Simulation summary

rigid-ion Morse (force field) predicts that ilmenite-type ZnTiO3 (+0.75% uniaxial strain along [0001]) has an E_strain of 0.448 meV per atom and an applied uniaxial stress (σ > 0 for tension) of 1.848 GPa. PET-OMat-S (machine-learned potential) predicts that quaternary Heusler CrFeCoGa has an arithmetic mean of the Voigt and Reuss shear moduli of 69.03 GPa, a Hill-averaged Young's modulus of 183.1 GPa, a stiffness matrix element C11 of 219.5 GPa, a stiffness matrix element C12 of 153.6 GPa, a stiffness matrix element C44 of 112.7 GPa and a Poisson's ratio (Voigt–Reuss–Hill average) of 0.326.